First-principles data

Within HSE06, a neutral Cl vacancy in a sheet of AlOCl (24-atom cell) is found to have a calculated energy of the lowest unoccupied state relative to the highest occupied state of 2.285 eV, a total magnetization of the cell of 1 μB and a maximum spin magnetic moment on a single atom of 0.138 μB.

SnHg₂GeP₄ (I4̄, no. 82) was studied in r²SCAN (remark: doubtful: the gap is so narrow that the bands may be inverted), where its hole conductivity effective mass (directional harmonic mean) equals 0.051 mₑ.